First-principles data

BEEF-vdW run on ScAgAu (space group I4mm) finished: density of states within about 0.2 eV of the Fermi level = 0.408 states/eV per atom, mean Fermi velocity = 5.157 10⁵ m/s, shear modulus (Hill average) = 39.09 GPa, Young's modulus (Hill average) = 102.6 GPa, elastic constant C11 = 114.5 GPa, elastic constant C12 = 89.05 GPa
DFT (PBEsol) run on Cu2MgSiTe3Se (space group Cm) finished: hole mass (harmonic mean over directions) = 0.245 m_e, shear modulus (Hill average) = 21.53 GPa, Young's modulus (Hill average) = 57.36 GPa, Poisson's ratio (Hill average) = 0.332, longitudinal speed of sound in a polycrystal = 4.064 km/s
r2SCAN meta-GGA run on Mn6SSe2Te3 (space group Pm), on the lattice of Mg6SSe2Te3 finished: largest spin moment on one atom = 4.590 μB
SG4 run on LaScC (space group Pmmn) finished: density of states within about 0.2 eV of the Fermi level = 1.090 states/eV per atom